First-principles data

crystal  space group  functional  energy of formation [eV/atom]
Ag7AuCu  P312  HSE06  0.00